Q: What does r2SCAN on r2SCAN+rVV10 geometries give for a surface Mo atom (bonded to O and 10 Mo, and to O of the adsorbate; 1.1 Å below the adsorbate-free surface's top heavy atom) beside intact adsorbed EtCOOH on (110) surface of molybdenum with a 2×1 superstructure of oxygen in threefold hollows at half-monolayer coverage (at a coverage of 0.89/nm²)?
A: The net Bader charge of the molybdenum atom in the ground state is 0.52 e and the Mo Bader charge (core-hole state, incl. hole charge) is 0.09 e.